Formula	System	Method	Remark	Result
wurtzite AlN with Zn on 16.7% of the cation sites and Si on 16.7% of the cation sites	(0001) film at 0% biaxial strain, one quasi-random Al32Zn8Si8N48 cell, uniform polarization reversal through the layered hexagonal structure	r2SCAN+rVV10	not checked against measurements	activation barrier for ferroelectric switching 509.4 meV per formula unit; energy of the switched state referenced to the as-built state, dopants staying on the same sites 0.0 meV per formula unit; Ps = ΔP/2 along the c axis 138.2 μC/cm2
polar orthorhombic (Pca21) Hf₀.₅Zr₀.₅O₂ with Sc on 6.25% of the cation sites and Cl on 3.12% of the anion sites	at zero stress, one Hf₁₅Zr₁₅Sc₂O₆₂Cl₂ SQS realization, spatially uniform switching, roles of polar and spacer layers exchanged	DFT-PBEsol	not checked against measurements	activation barrier for ferroelectric switching 80.5 meV per formula unit; energy of the switched state referenced to the as-built state, dopants staying on the same sites 58.9 meV per formula unit; Ps = ΔP/2 along the c axis 49.0 μC/cm2
wurtzite Al₀.₇₅Sc₀.₂₅N with Si on 2.08% of the cation sites and C on 2.08% of the anion sites	0 GPa, one Al₃₅Sc₁₂SiCN₄₇ quasirandom supercell, spatially uniform +P to −P switching through P6_3/mmc	DFT-PBEsol	not checked against measurements	activation barrier for ferroelectric switching 97.0 meV per formula unit; energy of the switched state referenced to the as-built state, dopants staying on the same sites 17.2 meV per formula unit; Ps = ΔP/2 along the c axis 116.3 μC/cm2
polar orthorhombic (Pca21) ZrO₂ with Sc on 6.25% of the cation sites and Cl on 3.12% of the anion sites	fully relaxed, one Zr₃₀Sc₂O₆₂Cl₂ SQS, uniform switching through the tetragonal P4_2/nmc structure	r2SCAN+rVV10	not checked against measurements	activation barrier for ferroelectric switching 64.2 meV per formula unit; energy of the switched state referenced to the as-built state, dopants staying on the same sites 19.8 meV per formula unit; Ps = ΔP/2 along the c axis 51.3 μC/cm2
polar orthorhombic (Pca21) Hf0.5Zr0.5O2 with Sr on 3.12% of the cation sites and compensating vacancies on 1.56% of the O sites	(111) film at +2% biaxial strain, one quasi-random Zr16Hf15SrO63 cell, lowest unconstrained path found for polarization reversal in 32 formula units	HSE06 on r2SCAN+rVV10 geometries	not checked against measurements	activation barrier for ferroelectric switching 23.6 meV per formula unit
polar orthorhombic (Pca21) Hf₀.₅Zr₀.₅O₂ with Ce on 12.5% of the cation sites	(001) film, +2% biaxial strain, Hf₁₄Zr₁₄Ce₄O₆₄ SQS cell, homogeneous polarization switching via Pbcm with O crossing the cation planes	r2SCAN+rVV10	not checked against measurements	activation barrier for ferroelectric switching 151.4 meV per formula unit; energy of the switched state referenced to the as-built state, dopants staying on the same sites 0.0 meV per formula unit; Ps = ΔP/2 along the c axis 73.5 μC/cm2
wurtzite-structure AlN containing 8.33 at.% calcium and 8.33 at.% tin relative to total cations	0 GPa, one Al₄₀Ca₄Sn₄N₄₈ quasirandom supercell, spatially uniform +P to −P switching through P6_3/mmc	HSE06 on r2SCAN+rVV10 geometries	not checked against measurements	activation barrier for ferroelectric switching 241.5 meV per formula unit
wurtzite-structure GaN containing 4.17 at.% strontium and 4.17 at.% tin relative to total cations	0 GPa, one Ga₄₄Sr₂Sn₂N₄₈ quasirandom supercell, lowest of the unconstrained ferroelectric switching paths found, 48 formula units	DFT-PBEsol	not checked against measurements	activation barrier for ferroelectric switching 97.5 meV per formula unit
polar orthorhombic (Pca21) HfO₂ with Ce on 12.5% of the cation sites	+2% biaxially strained (111) film, disorder represented by a single Hf₂₈Ce₄O₆₄ SQS, concerted polarization flip, polar and spacer layers exchanging roles	DFT-r2SCAN	not checked against measurements; another path to the same state is lower	activation barrier for ferroelectric switching 33.6 meV per formula unit
wurtzite-structure AlN containing 8.33 at.% magnesium and 8.33 at.% zirconium relative to total cations	(0001) film, in-plane biaxial strain -3%, a single quasi-random Al₄₀Mg₄Zr₄N₄₈ configuration, best (lowest) unconstrained path found for reversing P in 48 f.u.	DFT-PBEsol	not checked against measurements	activation barrier for ferroelectric switching 88.8 meV per formula unit
polar orthorhombic (Pca21) Hf₀.₅Zr₀.₅O₂ with Y on 3.12% of the cation sites and H on 1.56% of the anion sites	at zero stress, one Zr₁₆Hf₁₅YO₆₃H SQS realization, spatially uniform switching, roles of polar and spacer layers exchanged	HSE06 on r2SCAN+rVV10 geometries	not checked against measurements; may be too low, as this method's own top may lie elsewhere; another path to the same state is lower	activation barrier for ferroelectric switching 52.4 meV per formula unit
wurtzite-structure ZnO containing 4.17 at.% sodium and 4.17 at.% boron relative to total cations	0 GPa, one Zn₄₄Na₂B₂O₄₈ quasirandom supercell, lowest of the unconstrained ferroelectric switching paths found, 48 formula units	HSE06 on r2SCAN+rVV10 geometries	not checked against measurements	activation barrier for ferroelectric switching 47.2 meV per formula unit
w-BeO:Zn with Zn at 25% of cation sites	0 GPa, one Be₃₆Zn₁₂O₄₈ quasirandom supercell, spatially uniform +P to −P switching through P6_3/mmc	DFT-PBEsol	not checked against measurements	activation barrier for ferroelectric switching 262.6 meV per formula unit; energy of the switched state referenced to the as-built state, dopants staying on the same sites 2.1 meV per formula unit
wurtzite Al0.67Sc0.33N with Zn on 8.33% of the cation sites and O on 8.33% of the anion sites	stress-free, one quasi-random Al28Sc16Zn4N44O4 cell, lowest unconstrained path found for polarization reversal in 48 formula units	DFT-r2SCAN	not checked against measurements	activation barrier for ferroelectric switching 60.1 meV per formula unit
polar orthorhombic (Pca21) HfO2 with Sn on 6.25% of the cation sites	(111) film at +2% biaxial strain, one quasi-random Hf30Sn2O64 cell, uniform polarization reversal with oxygen crossing the cation planes, through Pbcm	HSE06 on r2SCAN+rVV10 geometries	not checked against measurements	activation barrier for ferroelectric switching 218.7 meV per formula unit
polar orthorhombic (Pca21) ZrO₂ with La on 6.25% of the cation sites and F on 3.12% of the anion sites	fully relaxed, one Zr₃₀La₂O₆₂F₂ SQS, uniform switching through the tetragonal P4_2/nmc structure	r2SCAN+rVV10	not checked against measurements	activation barrier for ferroelectric switching 37.9 meV per formula unit; energy of the switched state referenced to the as-built state, dopants staying on the same sites 13.4 meV per formula unit; Ps = ΔP/2 along the c axis 47.6 μC/cm2